When trirutile Ta$_{2}$CoO$_{6}$ is calculated with r2SCAN+U, the formation energy from the elements is -2.81 eV per atom.